Computed values

compound  space group  theory  result
DyCu2In  Fm-3m, cubic  PBEsol, Reuss's bound at 300 K  PBEsol Reuss bulk modulus K_R at 300 K 93.8 GPa
BaSiTeO6  P312, trigonal  DFT-r2SCAN  optical dielectric constant 3.17; lowest optical phonon frequency ω_opt(Γ) 95 cm^-1; max. Gamma-point phonon frequency (incl. LO/TO splitting) 816 cm^-1